Calculated properties

a regular Si-Si bond with added 2 F near the interface of Si4O5N2 on Si(001), 0.1 Å into the amorphous Si4O5N2 from interface 2 by DFT-HSE06 (remark: one site in one model; a lower state of another sort isn't counted; not checked against measurements) -> ΔE_pass (molecular F2 reference, EF at Si midgap, negative if exothermic) -6.83 eV, passivation reaction energy (negative if exothermic) from 2 HF, releasing H2 (Fermi level at mid-gap of Si) -1.02 eV
O vacancy with added F near the interface of orthorhombic HfO2(100) on amorphous SiO2, within orthorhombic-phase HfO2 at a distance of 0.3 Å from interface 1 by HISS (remark: one site in one model; not checked against measurements) -> passivation energy ΔE_pass relative to gas-phase F2 (negative = exothermic), EF at midgap of orthorhombic HfO2 -4.66 eV, passivation reaction energy (negative if exothermic) from HF, releasing 1/2 H2 (Fermi level at mid-gap of orthorhombic HfO2) -1.62 eV